crystal & case & functional & remark & thermochemical threshold at 0 K [eV] \\
\hline
the gas-phase ion-pair formation e⁻ + Ru(acac) → Ru⁺ + acac⁻ + e⁻ & acac: acetylacetonato & B2GP-PLYP-D3(BJ)//ωB97X-D3(BJ) & not checked against measurements; a ground state's spin is unsure; an atom's spin-orbit lowering may be too small & 7.72 \\
electron-impact ion-pair formation of O⁺ and Cl⁻ from gas-phase ClO & - & CCSD(T)//ωB97X-D3(BJ) & not checked against measurements & 12.59 \\
dissociative electron capture by gaseous CH$_3$Cl to give CH$_2$Cl + H⁻ & - & ωB97M-V//ωB97X-D3(BJ) & not checked against measurements & 3.43 \\
I⁻ formation from gaseous SiI$_4$ by electron-induced ion-pair dissociation, leaving SiI$_3$⁺ & - & PBE0-D3(BJ)//ωB97X-D3(BJ) & not checked against measurements & 7.10 \\
the gas-phase dissociative ionization e⁻ + AlHCl → AlCl + H⁺ + 2 e⁻ & - & r²SCAN-D4//ωB97X-D3(BJ) & not checked against measurements & 15.35 \\
the gas-phase dissociative ionization e⁻ + Co(CO)(NO) → Co(NO)⁺ + CO + 2 e⁻ & - & CCSD(T)//ωB97X-D3(BJ) & not checked against measurements; some of this molecule's thresholds have a large triples correction & 9.09 \\
gas-phase dissociative ionization e⁻ + GeMeBr → GeMe⁺ + Br + 2 e⁻ & - & ωB97M-V//ωB97X-D3(BJ) & not checked against measurements & 10.40 \\
gas-phase dissociative electron attachment e⁻ + AlH2(NHMe) → AlH(NHMe)⁻ + H & - & PBE0-D3(BJ)//ωB97X-D3(BJ) & not checked against measurements & 2.50 \\
Br-loss channel forming GaI⁻ in DEA to gaseous GaBrI & - & r²SCAN-D4//ωB97X-D3(BJ) & not checked against measurements & 1.30 \\
gas-phase ion-pair formation e⁻ + SiEtF → SiF⁻ + C2H5⁺ + e⁻ & - & PBE0-D3(BJ)//ωB97X-D3(BJ) & not checked against measurements & 10.13 \\
gas-phase DEA channel RuF(CO)$_2$ + e⁻ → RuF(CO)⁻ + CO & - & r²SCAN-D4//ωB97X-D3(BJ) & not checked against measurements & 0.30 \\
gas-phase dissociative electron attachment e⁻ + SnMe2(OMe) → SnMe2 + OCH3⁻ & - & B2GP-PLYP-D3(BJ)//ωB97X-D3(BJ) & not checked against measurements & 0.74 \\
Cl-loss channel forming W(CF$_3$)Cl$_4$⁻ in DEA to gaseous W(CF$_3$)Cl$_5$ & - & PBE0-D3(BJ)//ωB97X-D3(BJ) & not checked against measurements & -1.40 \\
gas-phase ion-pair formation e⁻ + ZrCpMe2 → ZrCpMe⁺ + CH3⁻ + e⁻ & - & PBE0-D3(BJ)//ωB97X-D3(BJ) & not checked against measurements & 8.70 \\
the gas-phase dissociative electron attachment e⁻ + SiH3(vinyl) → SiH3⁻ + C2H3 & - & PBE0-D3(BJ)//ωB97X-D3(BJ) & not checked against measurements & 2.62 \\
the gas-phase dissociative ionization e⁻ + SnMe(CF3) → SnMe + CF3⁺ + 2 e⁻ & - & CCSD(T)//ωB97X-D3(BJ) & not checked against measurements & 11.54 \\